crystal  symmetry  system  theory  remark  result  expt.
thortveitite-type Mn₂V₂O₇  -  uniaxial [010] strain of +1.2%  PBE  -  longest distance from V to its first shell of neighbours 1.806 Å; mean transverse strain -0.446 %  -
Ge₂ZrSnO₆  P4/mmm, tetragonal  -  PBE  -  lowest optical phonon at the zone centre (negative if imaginary) -254.5 cm⁻¹  -
SnPtS4  -  sheet, +1% uniaxial strain along a shortest lattice vector  GLLB-SC  -  hole mass (harmonic mean over directions) 0.540 m_e  -
SrRh₃Co₃As₄  P6̄m2, hexagonal  -  PBE  -  net magnetic moment 0.07 μB/atom  -
Sc₄In₃YN₈  Pm, monoclinic  -  LDA  -  calculated band gap 0.85 eV  -
Y₃InAlN₅  Cm, monoclinic  -  PET-OMat-S (machine-learned potential)  -  formation energy -1.14 eV/atom  -
RbGeBrI₂  Cm, monoclinic  uniaxial [001] strain of +3.6%  PBE0  -  calculated band gap 2.24 eV  -
BaYAs  I4/mmm, tetragonal  -  PBEsol  -  density of states within about 0.2 eV of the Fermi level 1.039 states/eV per atom  -
Hf₃VN₄  Pm3̄m, cubic  fixed Hf₃TiN₄ cell  PBE  doubtful  net magnetic moment 0.26 μB/atom  -
HgSiN₂  P6̄m2, hexagonal  -  PBE+D3(BJ)  -  formation energy 1.18 eV/atom  -
TiO₂  Pnma, orthorhombic  -  PBEsol  -  static dielectric constant 13.1  TiO2 (rutile, P42/mnm): static permittivity = 85 (ceramic)
CrOsO₆  P4/mbm, tetragonal  -  LDA  -  density of states within about 0.4 eV of the Fermi level 0.431 states/eV per atom  -
VSnS₂Se₂  -  nanosheet  LDA  -  net magnetic moment 0.09 μB/atom  -
Ba₂HfSi₂O₈  P4bm, tetragonal  -  PBE  -  calculated smallest direct gap 4.484 eV  -
TiMoN₂  P6̄m2, hexagonal  under biaxial strain of +2% in the (0001) plane, other dimensions fixed  PBEsol  -  mean distance to the nearest neighbour 2.161 Å; shortest distance from Mo to its first shell of neighbours 2.152 Å; longest distance from Mo to its first shell of neighbours 2.152 Å  -
PbSi₃C₂Ge₂  Cmm2, orthorhombic  -  LAK  -  density of states within about 0.2 eV of the Fermi level 0.255 states/eV per atom  -
AsNbO₄  P1̄, triclinic  -  LDA  doubtful: it includes the strain energy of another functional's geometry  formation energy -2.38 eV/atom  -
ScNi2  Fd-3m  -0.5% biaxial strain in the (001) plane  PBE  -  calculated band gap 0.00 eV  -
InAl3N4  Pm  on the lattice of InGa3N4  PBE  -  lowest optical phonon at the zone centre (negative if imaginary) 135.1 cm⁻¹; mean electronic relative permittivity 5.569; long-wavelength refractive index (mean over directions) 2.360  -
Hf₃ZrN₂  Amm2, orthorhombic  -  PBEsol  -  density of states within about 0.2 eV of the Fermi level 0.436 states/eV per atom  -
2H-WSSe  P6₃mc, hexagonal  -  PET-OMAD-S+D3(BJ) (machine-learned potential)  -  volume 17.6 Å³/atom  -
diamond-cubic Ge  Fd-3m  -  PBE  -  mean distance to the nearest neighbour 2.494 Å; lattice constant a 5.759 Å; mean distance from the Ge site to its 4 nearest neighbours 2.494 Å  a = 5.658 Å (diamond, table headed low temperature)
Na4CoO3  Cc  -  PBE+U  -  largest spin moment on one atom 2.570 μB  -
In₂GaAl₃N₆  P3m1, trigonal  pressure: 10 GPa  GW (G0W0@PBE)  -  calculated smallest direct gap 2.174 eV  -